PBEsol on HSE06 geometries predicts that a Si–H defect pair (Si_Hf–H_i) in monoclinic hafnium oxide (charge 0, spin 1/2, about C1 symmetry, nucleus: Hf with 7 O at 2.04 to 2.24 Å, 3.37 Å from the atom with the most spin) (remark: this charge is never the stable one; the isotropic part lacks core polarization) has an isotropic component of the ¹⁷⁷Hf hyperfine tensor of 12.3 MHz and a ¹⁷⁷Hf anisotropic hyperfine parameter b (A∥ = a + 2b) of 0.94 MHz.